Calculations on SnSeS [P3m1] with r2SCAN meta-GGA yield a density of 4.88 g/cm³, an energy above competing phases of 14 meV/atom and a cohesive energy of 3.36 eV/atom. With r2SCAN+U+rVV10, we obtain for MnFe3O5 [Cmcm] a density of 5.51 g/cm³ and an energy above competing phases of 41 meV/atom. Calculations on AgLi2PS4 [I-42m] with r2SCAN meta-GGA yield a density of 2.93 g/cm³ and a cohesive energy of 3.46 eV/atom. Calculations on Cs4Mo2O7(O2) [P1] with r2SCAN+U yield a density of 4.27 g/cm³ and an energy above competing phases of 41 meV/atom. With r2SCAN meta-GGA, we obtain for Hg4SO4 [C222] a density of 7.62 g/cm³, an energy above competing phases of 67 meV/atom and a cohesive energy of 2.55 eV/atom. Calculations on MgNpGe [P4/nmm] with DFT (PBE) yield a density of 8.33 g/cm³, an energy above competing phases of 90 meV/atom, a cohesive energy of 3.58 eV/atom and a states at Fermi level of 1.46 per eV per atom. With r2SCAN meta-GGA, we obtain for NaCoSnO4 [P-6] a density of 6.00 g/cm³, an energy above competing phases of 79 meV/atom and a cohesive energy of 4.55 eV/atom. Calculations on (N2S3)(HSO4) [P-1] with r2SCAN+D4 yield a density of 2.26 g/cm³ and an energy above competing phases of 192 meV/atom. With DFT (PBE), we obtain for NiKI4 [P-1] a density of 4.45 g/cm³, an energy above competing phases of 75 meV/atom, a cohesive energy of 2.31 eV/atom and a states at Fermi level of 0.58 per eV per atom. With r2SCAN+U, we obtain for FeMgLa2O6 [P21/c] a density of 6.28 g/cm³ and an energy above competing phases of 14 meV/atom. With r2SCAN meta-GGA, we obtain for ordered LiSr0.5Ca1.5 [P6/mmm] a density of 1.49 g/cm³, a cohesive energy of 1.75 eV/atom and a states at Fermi level of 0.921 per eV per atom. Calculations on ZnNaPO4 [C2] with r2SCAN meta-GGA yield a density of 3.52 g/cm³, an energy above competing phases of 69 meV/atom and a cohesive energy of 4.68 eV/atom. With r2SCAN meta-GGA, we obtain for Ni2Sr2Li2N3 [I4/mmm] a density of 3.97 g/cm³, an energy above competing phases of 15 meV/atom, a cohesive energy of 3.95 eV/atom and a states at Fermi level of 0.26 per eV per atom. With r2SCAN+rVV10, we obtain for Cs2SiAs2 [Ibam] a density of 4.22 g/cm³, an energy above competing phases of -111 meV/atom and a cohesive energy of 3.12 eV/atom. Calculations on TiBa2LiN3 [P4/nmm] with r2SCAN meta-GGA yield a density of 5.34 g/cm³, a cohesive energy of 4.56 eV/atom and a states at Fermi level of 0.03 per eV per atom. With r2SCAN meta-GGA, we obtain for Fe2CuLiS4 [P-1] a density of 3.39 g/cm³ and a cohesive energy of 4.03 eV/atom. Calculations on ThCl2F2 [C2/m] with r2SCAN+rVV10 yield a density of 5.36 g/cm³ and a cohesive energy of 5.64 eV/atom. With r2SCAN+rVV10, we obtain for vacancy-ordered double perovskite HfCs2Br6 a density of 4.91 g/cm³, an energy above competing phases of -103 meV/atom and a cohesive energy of 3.82 eV/atom. With r2SCAN meta-GGA, we obtain for CrPdF6 [P-1] a density of 4.72 g/cm³, an energy above competing phases of 31 meV/atom and a cohesive energy of 3.87 eV/atom. Calculations on Ni4WTaHf2 [P4/mmm] with r2SCAN meta-GGA yield a density of 13.56 g/cm³, an energy above competing phases of 204 meV/atom, a cohesive energy of 6.10 eV/atom and a states at Fermi level of 0.69 per eV per atom. With r2SCAN meta-GGA, we obtain for MnTiAs [P-62m] a density of 6.70 g/cm³, an energy above competing phases of 25 meV/atom, a cohesive energy of 4.33 eV/atom and a states at Fermi level of 0.52 per eV per atom. Calculations on 2H-CoBaO3 with r2SCAN meta-GGA yield a density of 6.22 g/cm³, an energy above competing phases of -67 meV/atom, a cohesive energy of 5.11 eV/atom and a states at Fermi level of 0.50 per eV per atom. Experimentally, it has a density of 6.1 g/cm³ (BaNiO3 type). With r2SCAN meta-GGA, we obtain for Sr2ZnH6 [Fm-3m] a density of 3.87 g/cm³, an energy above competing phases of 69 meV/atom and a cohesive energy of 2.55 eV/atom. Calculations on MoN [P21/c] with r2SCAN meta-GGA yield a density of 9.05 g/cm³, a cohesive energy of 5.73 eV/atom and a states at Fermi level of 0.32 per eV per atom. In the lab, MoN (hexagonal) shows a density of 9.2 g/cm³ (298 K). With r2SCAN+rVV10, we obtain for Rb4C12(CO3) [Pm] a density of 3.03 g/cm³, an energy above competing phases of 50 meV/atom, a cohesive energy of 6.17 eV/atom and a states at Fermi level of 0.23 per eV per atom. Calculations on InAgCs2Cl6 double perovskite [Fm-3m] with r2SCAN meta-GGA yield a density of 4.00 g/cm³, an energy above competing phases of -20 meV/atom and a cohesive energy of 3.13 eV/atom. Calculations on MnRb2Cl5 [Cmcm] with r2SCAN+U+rVV10 yield a density of 2.86 g/cm³ and an energy above competing phases of 14 meV/atom. Calculations on LaTeCl [P4/nmm] with r2SCAN+rVV10 yield a density of 5.89 g/cm³, an energy above competing phases of -24 meV/atom and a cohesive energy of 5.05 eV/atom. Calculations on ThOSe [P4/nmm] with r2SCAN meta-GGA yield a density of 9.42 g/cm³, an energy above competing phases of -98 meV/atom and a cohesive energy of 6.99 eV/atom. In experiments on it, the density is 9.49 g/cm³ (PbFCl type, X-ray density, X-ray diffraction). Calculations on Ba2EuI4Cl2 [Cc] with DFT (PBE) yield a density of 3.97 g/cm³, an energy above competing phases of 72 meV/atom and a cohesive energy of 3.51 eV/atom. Calculations on CuClF [P21] with r2SCAN meta-GGA yield a density of 3.82 g/cm³, an energy above competing phases of 77 meV/atom and a cohesive energy of 3.24 eV/atom. Calculations on Ca4FeO5 [R-3m] with r2SCAN+U+rVV10 yield a density of 3.83 g/cm³ and an energy above competing phases of 28 meV/atom.